Y6Ge3S14 (P3), electrons by HSE06+SOC => maximum PF/τ at 300 K 12 ×10¹⁰ W/(m K² s), maximum PF/τ at 600 K 19 ×10¹⁰ W/(m K² s), maximum PF/τ at 900 K 23 ×10¹⁰ W/(m K² s)
Mn4Co5Zn (P4/mmm, #123) by r2SCAN+SOC => magnetic anisotropy energy density -1.21 MJ/m³, E_MAE -0.097 meV per magnetic atom